Calculated properties

LDA on r²SCAN+rVV10 geometries run on silicon substituted on the zirconium site at the 180° domain wall on (010) in ferroelectric Pca2_1 ZrO2, tetragonal mode preserved across the wall, polar layers in registry, charge state 0, defect at (0, 0, 0) in the nonpolar parent cell, one defect per 54 Å² of wall (remark: not checked against measurements; the defect partly reverses its neighbours; the wall slides freely from some places; the wall is held partway through a step, so it depends on the defects' spacing) finished: E_b to the domain wall (positive if attractive) = 0.846 eV
ωB97M-V//r²SCAN+rVV10 run on adsorbed CF2 on hydroxylated hexagonal-phase La2O3(0001) with a hydroxyl density of 10.0 OH nm⁻², coverage 0.83 per nm², reacted: split into CO (with O from the surface, unbound) and 2 × F (on La), 2 C-F bonds opened (remark: not checked against measurements; one of several forms of this termination; the surface is metastable, as it has a lower form; other products may be lower) finished: reactive adsorption energy from the gas (negative if exothermic) = -4.56 eV
PBEsol ΔSCF on r²SCAN+rVV10 geometries run on clean RuAl(110) surface, surface Ru atom (bonded to 6 Al and 4 Ru, and to C and O of the adsorbate; 0.1 Å above the adsorbate-free surface's top heavy atom) beside reacted HCOOH (split into CHO2 (on Al and Ru) and H (on Ru)), at a coverage of 1.00/nm² (remark: its lab check passed, but had no case like this; its calibration, in a metal, may not carry over; other products may be lower) finished: E_B(Ru 3d5/2) (E_F = 0, calibrated to one experimental line) = 278.76 eV
DD-PBE0 on r²SCAN geometries run on an extra Zn atom in amorphous Si3N4, Fermi level at mid-gap (remark: not checked against measurements; a learned potential made the glass; no lower charge was tried; the guest binds to a flaw of the glass in some cells) finished: most stable charge state = 0.00 e
DFT-r2SCAN run on Si (Fd-3m), in shear on (110) along [001], other stresses relaxed finished: τ_true(γ = 1.4%) = 1.15 GPa, τ_true(γ = 3.5%) = 2.89 GPa, τ_true(γ = 7%) = 5.79 GPa, τ_true(γ = 10.5%) = 8.65 GPa, τ_true(γ = 14%) = 11.4 GPa, τ_true(γ = 17.5%) = 13.9 GPa
DFT-PBEsol run on Al1 As1, B_i diffusion, path: the lowest for long-range travel, charge +1 (remark: not checked against measurements) finished: migration barrier = 0.13 eV
r²SCAN on HSE06 geometries run on Al1 N1, Ge_N center, charge +2, spin 3/2, about C3v symmetry, nucleus: Ge with 4 Al at 2.40 to 2.44 Å, part of the defect and with the most spin finished: germanium-73 quadrupole coupling constant (QCC) = 9.27 MHz, atomic spin population (Voronoi partitioning) = 1.383 electrons
PBE0-D3(BJ) run on gas-phase reaction Ir(iPr-amd)(cod) → Ir(iPr-amd) + cod, cod: 1,5-cyclooctadiene, iPr-amd: N,N'-diisopropylacetamidinato (remark: not checked against measurements) finished: ΔH_diss(298 K) of the bond = 479.4 kJ/mol, entropy change of the reaction at 298 K and 1 bar = 235 J/(mol K)
r²SCAN+rVV10 run on vacancy-compensated antipolar Pbca-HfO2 (12.5 cation% La, 6.25 cation% Ce, 3.12% of O sites vacant), zero pressure, one Hf26La4Ce2O62 SQS (remark: not checked against measurements) finished: shortest pseudocubic lattice parameter = 5.100 angstrom, second-longest pseudocubic lattice parameter = 5.164 angstrom, longest pseudocubic axis = 5.293 angstrom
r²SCAN+rVV10 run on free-standing (110) slab of monoclinic (P21/c) Hf0.5Zr0.5O2 with 16 cation layers, Hf planes alternating with Zr planes, no capping or adsorbates (remark: not checked against measurements) finished: mean M–(μ_2-O) bond distance on the face with the higher vacuum energy level = 1.98 angstrom, ⟨q_Bader⟩ of O bound to 2 cations at the higher-E_vac surface = -1.25 e, mean M–(μ_3-O) bond distance on the face with the higher vacuum energy level = 2.11 angstrom, ⟨q_Bader⟩ of O bound to 3 cations at the higher-E_vac surface = -1.31 e
B2GP-PLYP-D3(BJ)//ωB97X-D3(BJ) run on electron-attachment-induced cleavage of vapor-phase CrO2Cl into neutral CrO2 and the atomic chlorine anion (remark: not checked against measurements; the double hybrid and the other functionals disagree; spin-contaminated) finished: 0 K thermochemical threshold energy = -1.43 eV
DFT-r2SCAN run on H_i defect in amorphous In-Ga-Zn oxide, cation ratio In:Ga:Zn = 3:1:1, charge -1, hydroxyl O bonded to In at 2.17 and 2.23 Å, next O at 1.82 Å from H (remark: a learned potential made the glass; this method's wavenumbers just missed their lab check) finished: harmonic wavenumber of the O–H stretching mode = 3293 cm^-1, O–H bond length = 0.986 angstrom, Bader net charge on hydrogen = 0.60 e
DFT-HSE06 run on O1 Zn1, (v_Zn + Ga_Zn) complex, charge 0, spin 1/2, about C1 symmetry, nucleus: Zn with 4 O at 1.94 to 2.00 Å, 2.0 Å from the atom with the most spin (remark: the isotropic part lacks core polarization) finished: ⁶⁷Zn HFC tensor eigenvalue of least magnitude = -16.8 MHz, zinc-67 hyperfine interaction along the principal axis of intermediate coupling strength = -17.7 MHz, zinc-67 hyperfine interaction along the principal axis of strongest coupling = -22.6 MHz
RPBE//rev-vdW-DF2 run on reaction TiCl4* + SiCl3* → TiCl3* + SiCl4* on Si-terminated C49-TiSi2(021) (axes a < c < b) (remark: this method puts whole depositions too far uphill; the surface itself rearranges) finished: surface reaction energy ΔE, each adsorbate in its own cell = 0.28 eV
rev-vdW-DF2 run on *MoO2Cl2 → *MoOCl2 + *O on Mo(321) predosed with hydrogen to 10.8 atoms nm⁻², in-plane cell area 1.11 nm² (remark: this method missed its lab check on clean surfaces' barriers; a pose with a barely broken bond is lower; an adsorbed state may be short-lived; it may split as it lands; the layer rearranges into a higher form than its reference, and a lower one may exist) finished: forward barrier E_a,fwd, referenced to the adsorbed reactant = 0.47 eV
B3LYP-D4/C-PCM with no outer waters run on aqueous [MoO3(H2SiO4)]²⁻, tetrahedral, singlet, ligand bound by 1 O, protonated at O ×2; ligand, in any protonation state: silicate finished: O-H bond distance (most positive H) = 0.968 angstrom, zero-point vibrational energy = 115.5 kJ/mol, molybdenum coordination number (CN) = 4